DFT results

1. monoclinic manganese aluminum germanide (Mn6AlGe) (space group C2/m, monoclinic), (31-2) facet: r2SCAN (remark: on (31−2), next to Al and Mn) energy of H2's fragments side by side in r2SCAN -1.13 eV
2. monoclinic niobium chromium carbide (Nb2Cr2C3) (space group C2/m, monoclinic): r2SCAN shear modulus 152 GPa, Young's modulus 373 GPa
3. hexagonal ordered W0.25Mo0.75Se2 (space group P-6m2, hexagonal): DD-r²SCANH with spin-orbit coupling excess of the least direct gap over the band gap by DD-r2SCANH 0.10 eV
4. hexagonal BaCo2In9 intermetallic (space group P6/mmm, hexagonal): r²SCAN+rVV10 volume 23 Å³/atom
5. α-GaGeTe, gap: HSE06, wavelength: 589, thickness: 500: r2SCAN calculated Kane energy of the transition across the least direct gap 0.80 eV
6. hexagonal zinc selenide (ZnSe) (space group P63mc, hexagonal): G₀W₀@r²SCAN (with r²SCAN's spin-orbit coupling added) calculated least direct gap by G0W0 with spin-orbit coupling 2.65 eV, calculated excess of the least direct gap over the band gap by G0W0 with spin-orbit coupling 0.00 eV
7. KLiTe2 (space group Pnma): r²SCAN+rVV10 shear modulus 9 GPa, Young's modulus 23 GPa
8. hexagonal Y2CSe (space group P63/mmc, hexagonal), (10-10) facet: r²SCAN+rVV10 surface energy 1.2 J/m2
9. tetragonal Ga2SiTe (space group I-42d, tetragonal): r²SCAN+rVV10 net moment 0.0 μB/atom
10. Zn2GeS4 (space group I-42m): PBEsol's harmonic phonons, and in part a learned potential's expansion of a structure that it relaxed and DFT didn't zero-point shift of the gap -148 meV, shift of the gap at 300 K from the static crystal's -287 meV, change of the gap with temperature near 300 K -0.710 meV/K
11. cubic scandium rhodium boride (Sc2Rh6B) (space group Fm-3m, cubic), (111) facet: RPA, on RPBE's structures adsorption energy of CO in the RPA -1.86 eV
12. orthorhombic Cu2HgSiS4 (space group Pmn21, orthorhombic): HSE06 calculated least direct gap 1.68 eV, calculated band gap with spin-orbit coupling 1.68 eV
13. cubic titanium phosphide (TiP) (space group Fm-3m, cubic), no spin: r2SCAN volume 15 Å³/atom
14. rhombohedral yttrium hafnium nitride (Y4HfN4) (space group R-3m, rhombohedral): r2SCAN volume 16 Å³/atom
15. tetragonal zinc beryllium telluride (ZnBeTe2) (space group I-42d, tetragonal), (102) facet, slab: large: the study of adsorption in HSE06+D4 (starting from r²SCAN's structures) adsorption energy of H by HSE06+D4 1.66 eV
16. FeSi8As7S8 (space group P1): r²SCAN+rVV10 calculated band gap 0.5 eV